Computed values

K$_{2}$Sr$_{2}$NiAs$_{2}$S$_{2}$ (space group Cmcm) was studied in r²SCAN, where its ΔE$_{f}$ equals -1.27 eV/atom.

Ba$_{4}$Be$_{4}$Ge$_{19}$ (space group I$\bar{4}$3m) was studied in r²SCAN, where its ΔE$_{f}$ equals -0.28 eV/atom.

Within r2SCAN+rVV10, Co$_{2}$Ni$_{5}$Ga$_{4}$Sb$_{4}$ (space group R3m) is found to have a ΔE$_{f}$ of -0.26 eV/atom.

Within r²SCAN, BaSiN2 (space group R3) is found to have a ΔE$_{f}$ of -1.08 eV/atom.

Within r²SCAN, LaTa$_{2}$VO$_{9}$ (space group Pna2$_{1}$) is found to have a ΔE$_{f}$ of -3.16 eV/atom.

Ca$_{3}$MgTe$_{4}$O$_{16}$ (space group P2) was studied in r²SCAN, where its ΔE$_{f}$ equals -1.89 eV/atom.

Fe8Ga (space group I4/mmm) was studied in r²SCAN, where its ΔE$_{f}$ equals -0.04 eV/atom.

Mn$_{3}$Fe$_{2}$ (space group R$\bar{3}$m) was studied in r²SCAN, where its ΔE$_{f}$ equals 0.16 eV/atom.

Within r2SCAN+rVV10, Sr$_{7}$Bi$_{2}$S$_{10}$ (space group C2) is found to have a ΔE$_{f}$ of -1.88 eV/atom.

Within r²SCAN, 24R-carborundum is found to have a ΔE$_{f}$ of -0.29 eV/atom. In the lab, SiC (phase not stated) shows a formation enthalpy of -15 kcal/mol (298 K).

Within r2SCAN+U, SrCu$_{7}$W$_{8}$O$_{32}$ (space group C2) is found to have a ΔE$_{f}$ of -1.83 eV/atom.

MgZrRh$_{2}$ (space group P4/mmm) was studied in r²SCAN, where its ΔE$_{f}$ equals -0.82 eV/atom.

Within r²SCAN, Zr3O (space group P6322) is found to have a ΔE$_{f}$ of -1.51 eV/atom.

Re$_{3}$B$_{4}$ (space group P6$_{3}$/mmc) was studied in r²SCAN, where its ΔE$_{f}$ equals -0.17 eV/atom.

SiTe2 (space group I-43m) was studied in r²SCAN, where its ΔE$_{f}$ equals -0.07 eV/atom.

Within r2SCAN+rVV10, CuGa$_{3}$Se$_{5}$ (space group P1) is found to have a ΔE$_{f}$ of -0.64 eV/atom.